- ruthenium aluminide (RuAl) in #221, Pt dissolved, rich limits set by the pure elements or spontaneous vacancies, ignoring other compounds: optB86b-vdW on r²SCAN geometries (remark: the same calculation in r2SCAN missed its lab check) equilibrium activation energy of diffusion by Ru vacancies, from its most stable site (Ru-rich) 3.88 eV, equilibrium activation energy of diffusion by Ru vacancies, from its most stable site (Al-rich) 2.62 eV